DFT results

According to HSE06 hybrid DFT, Br on O's site in bixbyite In2O3 (space group Ia-3) (charge +2, spin 1/2, about C1 symmetry, nucleus: In with 4 O at 2.05 to 2.13 Å and 1 Br at 2.48 Å, 2.54 Å from the atom with the most spin) (remark: the isotropic part lacks core polarization) has a smallest-magnitude principal component of the indium-115 hyperfine interaction of -11.5 MHz, an indium-115 hyperfine tensor eigenvalue with the second-largest absolute value of -15.9 MHz and a ¹¹⁵In hyperfine A-tensor eigenvalue with the largest absolute value of -20.5 MHz.
At the HSE06 hybrid DFT level, a substitutional indium impurity at the gallium site complexed with a substitutional iron impurity at the gallium site (In_Ga–Fe_Ga) in β-Ga2O3 (space group C2/m, no. 12) (charge 0, spin 5/2, on the Ga site with 6 O at a mean 2.00 Å and the Ga site with 6 O at a mean 2.00 Å, about C1 symmetry, nucleus: In with 6 O at 2.08 to 2.19 Å, part of the defect, 3.1 Å from the atom with the most spin) (remark: the isotropic part lacks core polarization) shows a smallest-magnitude principal component of the indium-115 hyperfine interaction of 5.39 MHz, an indium-115 hyperfine tensor eigenvalue with the second-largest absolute value of 5.75 MHz and a ¹¹⁵In hyperfine A-tensor eigenvalue with the largest absolute value of 7.39 MHz.